Computed values

a t-HfO2 (100) slab in vacuum (P42/nmc, 8 cation layers) (indexed with a = 3.6 Å, b = 3.6 Å, c = 5.2 Å, 1 × (O → NH) per 37 Å² on each surface) was studied in r2SCAN on r2SCAN+rVV10 geometries (remark: not checked against measurements; the film left that phase as it relaxed, and what it became depends on the search), where its surface excess energy per unit area, averaged over the top and bottom surfaces and referenced to the crystal and free NH3 and H2O at 0 K equals 1.878 J m-2 and its formation energy relative to bulk monoclinic P21/c and gas-phase NH3 and H2O at 0 K equals 686.2 meV per cation.
a free-standing (101) film of 8 cation layers cut from tetragonal (P42/nmc) Hf0.5Zr0.5O2 (indexed on a 3.6 × 3.6 × 5.2 Å cell, Hf and Zr in alternate planes, with 4 × (O replaced by 2 F) on each face per 45 Å² cell) was studied in LDA on r2SCAN+rVV10 geometries (remark: not checked against measurements; the film left that phase as it relaxed, and what it became depends on the search), where its surface excess energy per unit area, averaged over the top and bottom surfaces and referenced to the crystal and free HF and H2O at 0 K equals -1.214 J m-2, its formation energy relative to bulk monoclinic P21/c and gas-phase HF and H2O at 0 K equals -128.8 meV per cation, its reaction energy relative to the bare film per O replaced by 2 F, consuming HF and releasing H2O (negative if favorable) equals -1.867 eV and its vacuum-level difference ΔE_vac between the two sides (absolute value) equals 0.32 eV.
an isolated slab with 10 metal-atom layers built from bulk ferroelectric Pca21 ZrO2 in the (101) orientation (uncapped clean surfaces, c-axis polar, sides named for the polarization inherited from the bulk on cutting) was studied in r2SCAN+rVV10 (remark: not checked against measurements; the film left that phase as it relaxed, and what it became depends on the search), where its surface excess energy per unit area relative to the parent crystal, averaged over both sides equals 1.909 J m-2, its energy difference E − E_m (m: bulk monoclinic P21/c phase) equals 476.5 meV per cation and its vacuum level step across the film (positive-polarization side minus negative-polarization side) equals 0.00 eV.